According to r²SCAN+D3(BJ), C₇H₅N₃S₆ [P1̄] has a mean atomic volume of 13.6 Å³/atom.
At the DFT-r2SCAN level, L12 Mn₃Ge [Pm3̄m] (+0.8% isotropic strain within the (111) plane) shows a mean atomic volume of 13.7 Å³/atom.
According to DFT-PBEsol, Ta₇Mo [R3̄m] (+1.2% [11̄00] uniaxial strain) has a mean atomic volume of 17.4 Å³/atom.
At the TM level, CoPtPdNi₅ [P4/mmm] shows a mean atomic volume of 11.7 Å³/atom.